Simulation summary

According to DFT-r2SCAN, CSc₂SnZn (P4/mmm) has a volume of 17.3 Å³/atom. At the DFT-PBEsol level, Pb₄S₃Se₂Zn (I4mm) (remark: doubtful: the gap is so narrow that the bands may be inverted) shows a harmonic mean of the directional hole effective masses of 0.755 m0. According to DFT-PBEsol, Al₂As₃In (Imm2) (remark: doubtful) has a static εr of 13.2. According to PBEsol+SOC, BC₃Fe₂ (Fmm2) has a magnetic moment of 0.66 μB/atom. At the PET-OMat-S+D3(BJ) (machine-learned potential) level, S₄Se₂Sn₂Zr (Cm) (uniaxially strained by +0.8% along [010]) shows an energy relative to the unstrained structure of 0.438 meV per atom and a σ_uniaxial (tensile > 0) of 0.765 GPa. According to SevenNet-l3i5 (machine-learned potential), O₃SiSn (Cmcm) (remark: without LO-TO splitting) has a top zone-centre optical mode of 692 cm⁻¹. At the DFT-PBEsol level, Sr6AlInO2 (Fm-3m) (+0.75% biaxial strain in the (001) plane) shows a volume of 27.2 Å³/atom. At the DFT-PBEsol level, NbWRuCo5 (Pmm2) shows an E_f of -0.14 eV per atom. At the optB86b-vdW level, CsNaHgBi (R3m) shows an electronic density of states near the Fermi level (within about 0.2 eV) of 0.995 states/eV per atom and a mean magnitude of the group velocity on the Fermi surface of 2.107 10⁵ m/s. According to DFT-HSE06, MoNb₂S₁₆V₄W (Amm2) has a magnetic moment of 0.17 μB/atom. At the DFT-r2SCAN level, Br₂CTe₄ (Pna2₁) (remark: doubtful: it includes the strain energy of another functional's geometry) shows an E_f of 0.10 eV per atom. At the DD-RSH-CAM level, Cs2UO2Cl4 (C2/m) (+1.5% biaxial strain in the (001) plane) shows a calculated minimum vertical band gap of 7.112 eV. According to DFT-r2SCAN, CoLaSb (I4₁md) has an E_f of -0.61 eV per atom. According to DFT-HSE06, In₂MgSSeTe₂ (Cm) has a calculated energy band gap of 1.26 eV. In the lab, unstrained CdSe (P63mc) shows a hole mass of 0.6 m_e (density-of-states). According to mBEEF, zinc-blende cadmium(II) selenide (F4̄3m) ((110)-plane biaxial strain: +2.4%, cell clamped out of plane) has a harmonic mean of the directional hole effective masses of 0.278 m0, an energy relative to the unstrained structure of 8.970 meV per atom and a mean in-plane stress σ∥ (positive = tensile) of 2.361 GPa. According to DFT-r2SCAN, cubic perovskite NbO₃Sr (Pm3̄m) ((001) biaxial strain, ε = +1%) has a calculated energy band gap of 0.00 eV.